When the lithium-nitrogen pair (LiMg–NO) in magnesium oxide (charge +3, spin 1/2, about Cs symmetry, nucleus: Mg with 6 O at 1.97 to 2.15 Å and 1 N at 2.46 Å, 2.46 Å from the atom with the most spin) is calculated with DD-PBE0 on HSE06 geometries, the ²⁵Mg nuclear quadrupole coupling constant is 2.64 MHz and the site spin magnetisation (Voronoi-cell integration) is 0.003 electrons.

When the gallium-magnesium pair (GaAl–MgAl) in aluminum nitride (charge 0, spin 1/2, about Cs symmetry, nucleus: Mg with 4 N at 1.99 to 2.24 Å, part of the defect, 2.24 Å from the atom with the most spin) is calculated with DD-PBE0 on HSE06 geometries, the ²⁵Mg nuclear quadrupole coupling constant is 22.3 MHz and the site spin magnetisation (Voronoi-cell integration) is 0.022 electrons.

We ran PBEsol on HSE06 geometries on the magnesium-silicon pair (MgGa–SiGa) in β-gallium oxide (charge +1, spin 1/2, on the Ga site with 4 O at a mean 1.84 Å and the Ga site with 6 O at a mean 2.00 Å, about C1 symmetry, nucleus: Mg with 6 O at 2.00 to 2.14 Å, part of the defect, 2.14 Å from the atom with the most spin) (remark: the sign means little, as η is near 1) and found that its ²⁵Mg nuclear quadrupole coupling constant is 3.12 MHz.

When Hf on Al's site next to Mg on Al's site in theta-Al2O3 [C2/m] (charge +1, spin 1/2, on the Al site with 6 O at a mean 1.93 Å and the Al site with 6 O at a mean 1.93 Å, about C1 symmetry, nucleus: Mg with 6 O at 1.97 to 2.09 Å, part of the defect, 2.08 Å from the atom with the most spin) is calculated with DD-PBE0 on HSE06 geometries (remark: HSE06, which gave the structure, may spread the hole too far), the ²⁵Mg nuclear quadrupole coupling constant is 7.74 MHz and the site spin magnetisation (Voronoi-cell integration) is -0.003 electrons.

We ran HSE06 on Mg on Hf's site next to W on Hf's site in monoclinic HfO2 [P21/c] (charge -2, spin 1, about C1 symmetry, nucleus: Mg with 6 O at 2.03 to 2.25 Å, part of the defect, 3.16 Å from the atom with the most spin) and found that its ²⁵Mg nuclear quadrupole coupling constant is 3.70 MHz, its EFG asymmetry parameter η is 0.09, its site spin magnetisation (Voronoi-cell integration) is 0.002 electrons and its net s-electron spin within the atom's projector augmented-wave sphere is 0.001 electrons.

We ran PBEsol on HSE06 geometries on the boron-magnesium pair (BSi–MgSi) in 4H-silicon carbide (4H polytype, charge -2, spin 1/2, on the quasi-cubic site of Si and the quasi-cubic site of Si, about C1 symmetry, nucleus: Mg with 4 C at 2.07 to 2.20 Å, part of the defect, 2.2 Å from the atom with the most spin) and found that its ²⁵Mg nuclear quadrupole coupling constant is 11.9 MHz and its site spin magnetisation (Voronoi-cell integration) is 0.056 electrons.

We ran DD-PBE0 on HSE06 geometries on Mg on C's site next to a vacancy of C in C [Fd-3m] (charge -1, spin 3/2, about C2h symmetry, nucleus: Mg with 6 C at 2.06 to 2.09 Å, part of the defect, 2.08 Å from the atom with the most spin) (remark: the ground state is unsure) and found that its ²⁵Mg nuclear quadrupole coupling constant is 24.8 MHz and its site spin magnetisation (Voronoi-cell integration) is 0.115 electrons.

We ran DD-PBE0 on HSE06 geometries on C on B's site next to Mg on B's site in h-BN [P63/mmc] (at the measured lattice, charge -1, spin 1/2, about C1 symmetry, nucleus: Mg with 4 N at 1.88 to 2.23 Å, part of the defect, 2.75 Å from the atom with the most spin) (remark: this charge is never the stable one) and found that its ²⁵Mg nuclear quadrupole coupling constant is 9.06 MHz and its site spin magnetisation (Voronoi-cell integration) is 0.023 electrons.